{"formula": "NiPtFe2N", "sg": "P4/mmm", "case": "at 10 GPa", "xc": "PBEsol", "density of electronic states g(E) within roughly 0.2 eV on either side of the Fermi level [states/eV per atom]": 0.825, "spin polarisation near the Fermi level [%]": -57.32, "G_H [GPa]": 115.5, "modulus of elasticity (Hill average) [GPa]": 305.6, "C11 [GPa]": 473.8, "C12 [GPa]": 182.8}
{"formula": "Bi5Ta3In", "sg": "P6/mmm", "case": "-1% biaxial strain in the (10-10) plane", "xc": "LDA", "density of electronic states g(E) within roughly 0.2 eV on either side of the Fermi level [states/eV per atom]": 0.521}
{"formula": "Pd3Sc2Y", "sg": "P4/mmm", "case": "at 5 GPa", "xc": "SCAN", "density of electronic states g(E) within roughly 0.2 eV on either side of the Fermi level [states/eV per atom]": 0.567}
{"formula": "B2 GaCo", "sg": "Pm-3m", "xc": "r²SCAN", "remark": "doubtful: the average over energy may be far from the value at the Fermi level itself, and can even change the other way", "density of electronic states g(E) within roughly 0.2 eV on either side of the Fermi level [states/eV per atom]": 0.621}
{"formula": "Ag4SrGe3", "sg": "P4/mmm", "xc": "PBEsol+D3(BJ)", "density of electronic states g(E) within roughly 0.2 eV on either side of the Fermi level [states/eV per atom]": 0.370}
{"formula": "Pd2Mo", "sg": "Immm", "xc": "HSE06", "density of electronic states g(E) within roughly 0.2 eV on either side of the Fermi level [states/eV per atom]": 0.506, "avg. Fermi velocity v_F [10⁵ m/s]": 6.011}
{"formula": "AgF2", "sg": "Cmce", "case": "+0.5% biaxial strain in the (010) plane", "xc": "r²SCAN", "density of electronic states g(E) within roughly 0.2 eV on either side of the Fermi level [states/eV per atom]": 0.541}
{"formula": "CuInSn", "sg": "F-43m", "case": "+1% uniaxial strain along [100]", "xc": "r²SCAN", "density of electronic states g(E) within roughly 0.2 eV on either side of the Fermi level [states/eV per atom]": 0.340, "avg. Fermi velocity v_F [10⁵ m/s]": 11.83}
{"formula": "MoV2O6", "sg": "P-31m", "case": "+2.4% biaxial strain in the (0001) plane", "xc": "r²SCAN", "density of electronic states g(E) within roughly 0.2 eV on either side of the Fermi level [states/eV per atom]": 0.310, "spin polarisation near the Fermi level [%]": 100, "largest on-site spin moment [μB]": 1.496, "E(ε) − E(0) [meV atom⁻¹]": 12.70, "half-trace of the in-plane stress tensor (compression negative) [GPa]": 8.610}
{"formula": "Ca6Eu", "sg": "R-3", "xc": "r²SCAN", "remark": "doubtful: the average over energy may be far from the value at the Fermi level itself, and can even change the other way", "density of electronic states g(E) within roughly 0.2 eV on either side of the Fermi level [states/eV per atom]": 1.169}
{"formula": "TaC2", "sg": "P6/mmm", "xc": "LDA+SOC", "density of electronic states g(E) within roughly 0.2 eV on either side of the Fermi level [states/eV per atom]": 0.470, "avg. Fermi velocity v_F [10⁵ m/s]": 7.465}
{"formula": "ordered Lu2Si0.5Ge0.5S", "sg": "Cmmm", "xc": "r²SCAN", "density of electronic states g(E) within roughly 0.2 eV on either side of the Fermi level [states/eV per atom]": 0.157}